{"formula": "Mo2WTa2Si3", "sg": "C2/c, No. 15", "case": "lead-on-tantalum substitution, 1/8 substitution", "xc": "TM", "density of electronic states g(E) within roughly 0.4 eV on either side of the Fermi level [states/eV per atom]": 0.539}
{"formula": "SnTi8", "sg": "I4/mmm, No. 139", "case": "neutral titanium vacancy (next to 1 Sn and 11 Ti), 27-atom simulation cell", "xc": "BEEF-vdW", "density of electronic states g(E) within roughly 0.4 eV on either side of the Fermi level [states/eV per atom]": 1.411}
{"formula": "Ni3PdCa2As4", "sg": "P-4m2, No. 115", "xc": "r²SCAN", "density of electronic states g(E) within roughly 0.4 eV on either side of the Fermi level [states/eV per atom]": 0.540}
{"formula": "Cu", "sg": "Fm-3m, No. 225", "case": "substitutional bismuth, 1/27 substitution", "xc": "HSE", "remark": "doubtful", "density of electronic states g(E) within roughly 0.4 eV on either side of the Fermi level [states/eV per atom]": 0.258}
{"formula": "SnCuAg2Se4", "sg": "I-42m, No. 121", "case": "neutral silver-on-tin antisite, 32-atom simulation cell", "xc": "HSE", "density of electronic states g(E) within roughly 0.4 eV on either side of the Fermi level [states/eV per atom]": 0.475}
{"formula": "SrCaN4", "sg": "C2", "xc": "r²SCAN", "density of electronic states g(E) within roughly 0.4 eV on either side of the Fermi level [states/eV per atom]": 0.452}
{"formula": "PtRh6Mn", "sg": "Pmmm, No. 47", "xc": "GGA-PBEsol", "density of electronic states g(E) within roughly 0.4 eV on either side of the Fermi level [states/eV per atom]": 1.317, "maximum site-projected spin moment [μ_B]": 2.722}
{"formula": "Ga6Ni2Co", "sg": "P-3m1, No. 164", "case": "neutral cobalt-on-nickel antisite, 36-atom simulation cell", "xc": "r²SCAN", "density of electronic states g(E) within roughly 0.4 eV on either side of the Fermi level [states/eV per atom]": 0.498}
{"formula": "SnGe2Si4", "sg": "P1, No. 1", "xc": "r²SCAN", "density of electronic states g(E) within roughly 0.4 eV on either side of the Fermi level [states/eV per atom]": 0.082}
{"formula": "Fe3Zr2Ge", "sg": "P6_3/mmc, No. 194", "case": "silicon-on-germanium substitution, 1/6 substitution", "xc": "HSE", "remark": "doubtful: the cells may be in different spin or electronic states, so their differences needn't come from the stated change", "density of electronic states g(E) within roughly 0.4 eV on either side of the Fermi level [states/eV per atom]": 0.445, "spin polarization ratio near the Fermi energy [%]": -18.96, "total spin magnetic moment of the cell [μ_B]": 35.86, "maximum site-projected spin moment [μ_B]": 3.029}
{"formula": "In5ZnRh2", "sg": "P4_2/m, No. 84", "case": "neutral indium-on-zinc antisite, 32-atom simulation cell", "xc": "GGA-PBEsol", "density of electronic states g(E) within roughly 0.4 eV on either side of the Fermi level [states/eV per atom]": 0.328}
{"formula": "In2Au3CuIr2Sc8", "sg": "Pm, No. 6", "xc": "vdW-DF2", "density of electronic states g(E) within roughly 0.4 eV on either side of the Fermi level [states/eV per atom]": 0.710}
{"formula": "Sn3AgCu2Sb3", "sg": "R3, No. 146", "xc": "optB88-vdW", "density of electronic states g(E) within roughly 0.4 eV on either side of the Fermi level [states/eV per atom]": 0.468, "energy relative to the composition-weighted average of CuSnSb and AgSnSb in their P3m1 forms [meV per atom]": 7.057}
{"formula": "ordered Hf0.5Ti1.5Pt9In", "sg": "I4mm, No. 107", "xc": "OFR2", "density of electronic states g(E) within roughly 0.4 eV on either side of the Fermi level [states/eV per atom]": 0.413}
{"formula": "AlGa2P2Sb", "sg": "Fmmm, No. 69", "xc": "r2SCAN-L", "density of electronic states g(E) within roughly 0.4 eV on either side of the Fermi level [states/eV per atom]": 0.477}
{"formula": "Pt3Y8PSe4", "sg": "R-3m, No. 166", "case": "neutral yttrium vacancy (next to 1 P, 2 Pt and 3 Se), 32-atom simulation cell", "xc": "r2SCAN+SOC", "density of electronic states g(E) within roughly 0.4 eV on either side of the Fermi level [states/eV per atom]": 0.515}